First-principles data

r2SCAN meta-GGA gives an O vacancy with one extra N atom near the interface between (001)-oriented bixbyite In2O3 and an amorphous Al2O3 overlayer (0.0 Å away from interface 1, within the bixbyite In2O3) (remark: one site in one model; a metastable level in HSE06; includes a wider rearrangement of the stack; the same calculation in HSE06 missed its lab check) a (+2/+1) charge-transition level measured from the valence-band top of bixbyite In2O3 of 1.05 eV and a (+1/0) charge-transition level measured from the valence-band top of bixbyite In2O3 of 0.31 eV.